First-principles data

| Compound | Symmetry | Case | Theory | Remark | Threshold defect concentration (lowering the lattice thermal conductivity at 300 K by 10%) [cm⁻³] | Threshold defect concentration (lowering the lattice thermal conductivity at 300 K by 50%) [cm⁻³] |
|---|---|---|---|---|---|---|
| 4H-SiC | P63mc | Mo on Si's site, 4H polytype, quasi-cubic (k) Si site, charge +2, no free-carrier scattering, averaged over directions | r2SCAN + T-matrix and Boltzmann transport | this method missed its lab check on dopants that give free carriers; the defect's scattering is probably a little low | 2.2e+18 | 4.8e+19 |